Simulation summary

crystal & symmetry & theory & states at the Fermi level [per eV per atom] \\
\hline
monoclinic Y-Co-Ni compound Y$_{2}$CoNi & P2$_{1}$/m, #11 & r²SCAN & 0.53 \\
Sc5Rh4Si10 & P4/mbm & r²SCAN & 0.39 \\
orthorhombic RuB$_{2}$ & - & r²SCAN & 0.18 \\
Cu3NiS4 & I-42m & r²SCAN & 0.73 \\
Co6Al5Si & Cmmm & r²SCAN & 0.23 \\
CuSnTe2 & P2/m & r²SCAN+rVV10 & 0.27 \\
monoclinic Pd-Cu-Bi compound Pd$_{4}$CuBi & C2/m, #12 & r²SCAN & 0.39 \\
orthorhombic Sc-Mn-Co compound Sc$_{2}$Mn$_{3}$Co & Cmcm, #63 & r²SCAN & 0.65 \\
tetragonal ScIr$_{2}$SiB & I4mm, #107 & r²SCAN & 0.26 \\
tetragonal Mg-Hf-Ir compound MgHf$_{4}$Ir$_{5}$ & P4/mmm, #123 & r²SCAN & 0.50 \\
monoclinic Ti-Nb-Rh compound TiNb$_{6}$Rh$_{2}$ & C2/m, #12 & r²SCAN & 0.61 \\
monoclinic Np$_{2}$O$_{2}$Br$_{5}$ & C2/m, #12 & r²SCAN+U & 0.19 \\
tetragonal Zr-Rh-Ga compound Zr$_{4}$RhGa & I422, #97 & r²SCAN & 0.69 \\
CaLa2Pd4Ge3 & P-4m2 & r²SCAN & 0.57 \\
tetragonal cesium silver fluoride (Cs$_{3}$AgF$_{7}$) & P4/mbm, #127 & r²SCAN & 0.49 \\
orthorhombic Y-Ru-Zn compound Y$_{2}$Ru$_{5}$Zn$_{5}$ & Pmmm, #47 & r²SCAN & 0.64 \\
Zr4Rh7Si6 & Im-3m & r²SCAN & 0.32 \\
rhombohedral La-Mg-Cu-Sn compound LaMg$_{2}$Cu$_{2}$Sn$_{2}$ & R$\bar{3}$m, #166 & r²SCAN & 0.24 \\
rhombohedral Ca-Cu-In compound CaCu$_{5}$In & R$\bar{3}$m, #166 & r²SCAN & 0.38 \\
tetragonal Pd-Pt-Au compound Pd$_{9}$Pt$_{2}$Au & P4/mmm, #123 & r²SCAN & 1.58 \\
orthorhombic Co-Ga compound Co$_{5}$Ga$_{6}$ & Immm, #71 & r²SCAN & 0.40 \\
rhombohedral Y-Ni-Ir compound Y$_{3}$Ni$_{8}$Ir & R$\bar{3}$m, #166 & r²SCAN & 0.75 \\
trigonal Cs-Rb-Na compound CsRb$_{3}$Na$_{8}$ & P3m1, #156 & r²SCAN & 0.56 \\
hexagonal La-Ni-In compound La$_{3}$Ni$_{2}$In$_{3}$ & P$\bar{6}$2m, #189 & r²SCAN & 0.74 \\